Simulation summary

r2SCAN+rVV10 run on amorphous Ge25Se60Te15 (remark: a learned potential made the glass; this method failed its lab check; its conductivities tend to be low) finished: Allen–Feldman (AF) thermal conductivity at T = 300 K = 0.133 W/mK, 300 K thermal diffusivity = 0.108 mm²/s
r2SCAN+rVV10 run on a-Se0.41Ge0.38As0.21 (remark: a learned potential made the glass) finished: ρ = 4.732 g/cc, Young's modulus (Y) = 32.166 GPa, average coordination number Z = 2.950, bond length averaged over all bonds = 2.451 Å, ΔE_f = -0.082 eV/atom
r2SCAN with HSE06's shift run on a-Sb0.49Se0.3Te0.16As0.05 (remark: a learned potential made the glass) finished: n (λ = 1550 nm) = 4.541
r2SCAN+rVV10 run on a-Te0.66Ag0.25Se0.09 (remark: a learned potential made the glass; this method failed its lab check; its conductivities tend to be low) finished: Allen–Feldman (AF) thermal conductivity at T = 300 K = 0.186 W/mK, 300 K thermal diffusivity = 0.135 mm²/s
r2SCAN+rVV10 run on amorphous Zr50La38Si12 oxide (remark: a learned potential made the glass; this method failed its lab check; its conductivities tend to be low) finished: Allen–Feldman (AF) thermal conductivity at T = 300 K = 0.797 W/mK, 300 K thermal diffusivity = 0.351 mm²/s
r2SCAN meta-GGA run on amorphous Ni59Al22Nb12W7 (remark: a learned potential made the glass; some cells are partly ordered; this method failed its lab check) finished: total thermal conductivity κ_tot at 600 K = 9.92 W/mK
HSE06 hybrid DFT run on a-O-Hf-Si (16.7 at.% Hf and 16.7 at.% Si, balance O), hydrogen in an interstitial position (H_i), site-averaged, E_F at the VBM, chemical potential referenced to molecular H2 (remark: this method failed its lab check; a learned potential made the glass) finished: ΔH_f of the defect, charge state +1 = -3.53 eV, ΔH_f of the defect, charge state -1 = 4.50 eV
r2SCAN+rVV10 run on a-Ga0.5Sn0.23Zn0.18Zr0.09O1.57 (remark: a learned potential made the glass) finished: Cahill-Watson-Pohl minimum thermal conductivity at T = 300 K = 1.0 W/mK, Cahill-Pohl minimum thermal conductivity at high temperature = 1.1 W/mK, longitudinal speed of sound = 5.30 km/s, transverse sound velocity = 2.76 km/s